crystal & symmetry & functional & result \\
\hline
CsCuAm2Se4 & Cmcm & r²SCAN+rVV10 & sizes of spin moments (with spin-orbit coupling, Cu) 0.14 μB; sizes of spin moments (with spin-orbit coupling, Am) 5.85 μB; net spin moment (with spin-orbit coupling) 11.72 μB per formula unit \\
monoclinic O₅Se₂Ti₂Yb₂ & C2/m & r²SCAN & sizes of spin moments (with spin-orbit coupling, Yb) 0.60 μB \\